DFT results

* RhNi2MgN (P4/mmm): r2SCAN resistivity × MFP, worst axis 10.6 ×10⁻¹⁶ Ω m²
* Rh3Fe2Cr (Cmmm): r2SCAN resistivity × MFP, worst axis 21.8 ×10⁻¹⁶ Ω m², current spin polarisation P 30 %
* Sc2InGa2 (P4/mbm): r2SCAN resistivity × MFP, worst axis 18.8 ×10⁻¹⁶ Ω m²
* GaLa12Si5 (Immm): r2SCAN resistivity × MFP, worst axis 53.8 ×10⁻¹⁶ Ω m²
* U2PH2S (P-3m1): r2SCAN resistivity × MFP, worst axis 856 ×10⁻¹⁶ Ω m²
* Ga4AuNi3Y2 (P-4m2): r2SCAN resistivity × MFP, worst axis 28.7 ×10⁻¹⁶ Ω m², current spin polarisation P 20 %
* Ti2CrTe6 (P-3m1): r2SCAN+rVV10 resistivity × MFP, worst axis 83.1 ×10⁻¹⁶ Ω m², current spin polarisation P -1 %
* Zn4AuMn (P6/mmm): r2SCAN resistivity × MFP, worst axis 16.3 ×10⁻¹⁶ Ω m²
* GaZr2Y2Sb (I4mm): r2SCAN resistivity × MFP, worst axis 30.1 ×10⁻¹⁶ Ω m², current spin polarisation P 35 %
* SrCaGa2Sn2 (P63/mmc): r2SCAN resistivity × MFP, worst axis 65.4 ×10⁻¹⁶ Ω m²
* Ga2PdMgBa (Imm2): r2SCAN resistivity × MFP, worst axis 21.0 ×10⁻¹⁶ Ω m²
* Pt6TiZr (P4/mmm): r2SCAN resistivity × MFP, worst axis 58.1 ×10⁻¹⁶ Ω m²